Within r²SCAN+SOC, the P_Te defect (site 2 of 7) in Mo2SeTe7Ti2 [P3m1] (1 in 21) (remark: doubtful: it includes the strain energy of another functional's geometry) is found to have a ΔE_sub of 0.52 eV. Within PET-OMat-S (machine-learned potential), the As_P defect in CoPTa4 [I422] (1 in 4) is found to have a ΔE_sub of 1.25 eV. Within DFT (PBEsol), the Li_Mn defect in L12 MnNi3 (1 in 8) is found to have a ΔE_sub of 0.48 eV. In substituting for Pd in SrMgPdGe2 [I-4m2] (1 in 5) was studied in WC (remark: doubtful: it includes the strain energy of another functional's geometry), where its ΔE_sub equals 0.65 eV. Ba substituting for K in K2CN2 [C2/m] (1 in 14) was studied in PET-OMAD-S (machine-learned potential), where its ΔE_sub equals -1.16 eV. Within DFT (PBEsol), the Cu_Zn defect (site 1 of 2) in Cd3MgO6Zn2 [Pm] (1 in 4) is found to have a ΔE_sub of 2.55 eV. The K_Ra defect in HfO3Ra [Pm-3m] (1 in 8) was studied in DFT (PBEsol), where its ΔE_sub equals 3.99 eV. Within r2SCAN meta-GGA, the Ti_Cu defect in copper(I) tetracyanoborate [P-43m] (1 in 4) is found to have a ΔE_sub of -0.48 eV.